DFT results

Compound & Symmetry & Case & Functional & Remark & Surface energy γ [J/m2] & experimental value \\
\hline
W$_3$Mo$_2$(110) surface & C2/m, #12 & 8.4 Å film & PBE & doubtful: it includes the strain energy of another functional's geometry & 3.24 & - \\
W$_2$MoSi$_6$(100) surface & C2/m, #12 & 3.9 Å film & RPBE & doubtful: it includes the strain energy of another functional's geometry & 2.13 & - \\
eta-AuSn$_4$(001) surface & Ccce, #68 & 9.7 Å film & PBE & doubtful: it includes the strain energy of another functional's geometry & 0.37 & - \\
TiNbN$_2$(001) surface & I4$_1$/amd, #141 & 4.3 Å film & PET-OMat-S (machine-learned potential) & - & 0.94 & - \\
TaW$_5$(100) surface & P2/m, #10 & 10.9 Å film & LDA & - & 4.12 & - \\
ε-Ag3Sn & Pmmn & (100) surface, 7.2 Å film & PBE & doubtful: it includes the strain energy of another functional's geometry & 0.52 & - \\
LuAuSn(110) surface & F$\bar{4}$3m, #216 & 11.6 Å film & r2SCAN+D3(BJ) & doubtful: it includes the strain energy of another functional's geometry & 1.61 & - \\
cuprostibite (dicopper antimonide) & - & (001) facet, 12.3 Å film & MACE-MPA-0 (machine-learned potential) & - & 0.35 & - \\
rock-salt sodium iodide(110) surface & - & 11.3 Å film & r²SCAN & doubtful: it includes the strain energy of another functional's geometry & 0.24 & - \\
brookite titanium(IV) oxide(010) surface & Pbca, #61 & 4.6 Å film & Buckingham (force field) & - & 2.11 & TiO2 (brookite, Pbca): mean surface energy 1 J/m² (calorimetry) \\
Nb$_2$VCN$_2$(001) surface & I4/mmm, #139 & 6.7 Å film & r²SCAN & doubtful & 0.74 & - \\
KFe2S3 & Cmcm & (110) surface, 20.0 Å film & PBEsol & doubtful & 0.17 & - \\